Calculated properties

SiO<sub>2</sub> (amorphous, 4.1 surface F per nm²), full inhibitor layer of aniline (bound by aniline + F* → C6H6N* + HF), 1.45 nm² supercell, coverage of 3.4 molecules/nm²
functional: HSE06-D3(BJ)//r2SCAN+rVV10
remark: r2SCAN+rVV10 missed its lab check on layers' densities and losses; one patch of a glass that a learned potential made; the full layer is unfavourable at 200 °C and 100 Pa; the slab has a lower form; this layer may not form
mean ΔE<sub>r</sub> per molecule: 0.32 eV
energy change on re-adsorption of the most loosely bound inhibitor molecule: 0.32 eV

bare amorphous Al<sub>2</sub>O<sub>3</sub> surface, full inhibitor layer of aniline (bound by aniline → C6H6N* + H*), 1.11 nm² supercell, coverage of 2.7 molecules/nm²
functional: optB88-vdW//r2SCAN+rVV10
remark: r2SCAN+rVV10 missed its lab check on layers' densities and losses; one patch of a glass that a learned potential made
mean ΔE<sub>r</sub> per molecule: -1.58 eV
energy change on re-adsorption of the most loosely bound inhibitor molecule: -1.46 eV

bare Mo(110), full inhibitor layer of (dimethylamino)dimethyl(octyl)silane (bound by SiMe2(nOct)(NMe2) → SiC12H28N* + ½ H2), 1.54 nm² cell, 2.6 molecules per nm²
functional: rev-vdW-DF2//r2SCAN+rVV10
remark: r2SCAN+rVV10 missed its lab check on layers' densities and losses
mean ΔE<sub>r</sub> per molecule: -1.26 eV
energy change on re-adsorption of the most loosely bound inhibitor molecule: -0.63 eV